At the r2SCAN meta-GGA level, the (111) surface of ZrOS (P213) shows a surface energy of 0.9 J/m2. According to r2SCAN meta-GGA, orthorhombic Sc$_3$SiN (No. 63) has a B$_0$ of 115 GPa. At the r2SCAN meta-GGA level, rhombohedral Mg$_2$Ni$_3$Zn (No. 166) shows a principal plasma energy ratio ħω_p,mid/ħω_p,max of 0.71, a solar absorptance of a flat surface of 35 %, a luminous transmittance in daylight (10 nm film) of 35 %, a localized surface plasmon resonance quality factor −ε$_1$/ε$_2$ at 555 nm of 0.77, a power reflection coefficient at 555 nm of 62 % and a reflectance difference between polarizations at 555 nm of 10 points. At the r2SCAN meta-GGA level, V2Si (Pnma) shows a theoretical band gap E$_g$ of 0.0 eV. According to r2SCAN meta-GGA, orthorhombic Gd$_2$Co$_2$Zn (No. 71) has an E$_{form}$ of -0.1 eV atom⁻¹. At the r2SCAN meta-GGA level, cubic Ba$_2$SnIrO$_6$ (No. 225) shows a cell volume per atom of 14 A^3/atom. According to r2SCAN, from the optical spectrum, Sr5In2Bi6 (Pbam) has a conduction-electron plasma energy of 1.45 eV. At the r2SCAN+rVV10 level, the (012) facet of orthorhombic GaPSe$_2$S$_2$ (No. 16) shows a surface energy of 0.3 J/m2. At the Boltzmann equation in r2SCAN+U, with Hf's mass set to 91.2 level, triclinic CrHf$_2$O$_6$ (No. 2) (temperature: 300, mass of: Hf, mass: 91.2) shows an average frequency-normalised phonon broadening at room temperature from Boltzmann transport in r2SCAN+U with a modified mass for one element of 1.88 %, a κ$_C$/(κ$_P$ + κ$_C$) at room temperature (phonon BTE, r2SCAN+U, mass substitution on one element) of 3.83 %, a proportion of heat-carrying phonon scattering caused by 4-phonon interactions at room temperature (Peierls-Boltzmann equation, r2SCAN with a Hubbard U correction, one element assigned a different mass) of 2.3 % and a mean free path above which phonons carry half of the heat at room temperature (Boltzmann transport equation, r²SCAN+U, altered mass for one element) of 30.2 nm. At the HSE06 hybrid DFT level, Sr3Sc4O9 (R3) shows a cell volume per atom of 14 A^3/atom. According to DFT (PBEsol), rhombohedral thorium(IV) nitride (No. 166) (temperature: 300) has a κ$_{lat}$,c (300 K, BTE, PBEsol) of 4.94 W/(m K). According to HSE06 hybrid DFT, monoclinic Li$_5$Cu$_2$Fe$_5$O$_{12}$ (No. 5) (remark: with a line 93% as strong at 341 cm⁻¹) has a wavenumber of the most intense infrared band calculated with HSE06 of 388 1/cm.